Computed values

Crystal & Symmetry & System & Method & Remark & Result \\
\hline
Ga-Zn-O in the amorphous phase (Ga:Zn at. ratio 5:1) & - & O atom (bonded to 3 Ga at 1.84 to 1.89 Å), defect-free, quenched sample 2 & HSE06 on r2SCAN geometries & such values missed their lab check; a learned potential made the glass & ¹⁷O QCC (C_Q) 6.61 MHz \\
4H-SiC(0001) with bilayer steps and an adsorbed H layer & - & reaction SiH2Cl2(g) + H* → SiH2Cl* + HCl(g) (exchange with a surface group; the two bonds swap partners) at a surface C atom at a step's edge, 2.62 nm² cell & ωB97M-V//r2SCAN+rVV10 & not checked against measurements & E$_{ads}$ before reaction (negative = bound) -0.38 eV; E(separated products) − E(separated reactants) 1.08 eV; reaction energy to the adsorbed product state, referenced to the separated reactants, before desorption 0.89 eV; desorption energy of the gas-phase product 0.18 eV \\
isolated system of one neutral lithium atom and one neutral sodium atom & - & lowest electronic state found, classical scattering by the repulsive part of the potential, by centre-of-mass energy & scalar-relativistic MP2 & not checked against measurements & momentum-transport cross section for collisions at 100 eV 1.24 Å²; momentum-transport cross section for collisions at 300 eV 0.537 Å²; momentum-transport cross section for collisions at 1000 eV 0.167 Å²; momentum-transport cross section for collisions at 3000 eV 0.0506 Å² \\
beta-silicon nitride & P6$_{3}$/m, No. 176 & Au in an interstitial position ($\mathrm{Au_{i}}$), in its lowest form at each charge & HSE06 & not checked against measurements & ΔE$_{form}$ at ε$_{vol}$ = -1.5% (hydrostatic), q = +1, E$_{F}$ at VBM 116 meV; ΔE$_{form}$ at ε$_{vol}$ = +1.5% (hydrostatic), q = +1, E$_{F}$ at VBM -111 meV; E$_{form}$(ε$_{biax}$ = -2%) − E$_{form}$(ε$_{biax}$ = 0), (001) plane, q = +1, E$_{F}$ = E$_{V}$ 377 meV; E$_{form}$(ε$_{biax}$ = +2%) − E$_{form}$(ε$_{biax}$ = 0), (001) plane, q = +1, E$_{F}$ = E$_{V}$ -305 meV; formation energy relative to the unstrained crystal at -1% strain under [100] uniaxial stress, charge +1, Fermi energy at the valence band edge 56 meV; formation energy relative to the unstrained crystal at +1% strain under [100] uniaxial stress, charge +1, Fermi energy at the valence band edge -43 meV \\